formula & symmetry & case & method & mode-averaged relative phonon linewidth ⟨Γ/ω⟩ (MLFF + BTE, 300 K) [%] & κ$_{C}$/(κ$_{P}$ + κ$_{C}$) at 300 K (phonon BTE, ML potential) [%] & MLIP-BTE ratio of four-phonon to total scattering for heat-conducting modes at T = 300 K [%] & Λ at κ$_{cum}$/κ$_{L}$ = 0.5 (MLP-based phonon BTE, 300 K) [nm] \\
\hline
tetragonal Sn$_{2}$ZnHgSb$_{4}$ & I$\bar{4}$ & temperature: 300 & Boltzmann equation in PET-MAD, on a structure that the potential relaxed and DFT didn't & 1.43 & 1.78 & 15.5 & 136.3 \\
orthorhombic HgAu$_{3}$V$_{10}$Nb$_{2}$ & Pmmm & temperature: 300 & Boltzmann equation in PET-OMat, on a structure that the potential relaxed and DFT didn't & 0.86 & 4.03 & 9.1 & 22.5 \\
tetragonal VLuGe & I4/mmm & temperature: 300 & Boltzmann equation in PET-OMat, on a structure that the potential relaxed and DFT didn't & 1.40 & 2.00 & 5.0 & 28.3 \\
rhombohedral Mn$_{4}$Ti$_{4}$N & R$\bar{3}$m & temperature: 300 & Boltzmann equation in PET-OMat, on a structure that the potential relaxed and DFT didn't & 0.23 & 1.68 & 4.9 & 71.6 \\